Pb2Ti3O8 in C2/m by r2SCAN+rVV10 → m<sub>e</sub>* 1.42 m_0
BGe<sub>11</sub>N<sub>16</sub> in P1 by HISS (remark: doubtful: a hybrid seldom loses a moment, so this one has probably kept a false state from its start) → calculated widest gap in the density of states around E<sub>F</sub> 3.639 eV, calculated HOMO-LUMO energy gap ΔE<sub>HL</sub> 0.000 eV, maximum spin magnetic moment on a single atom 0.253 μB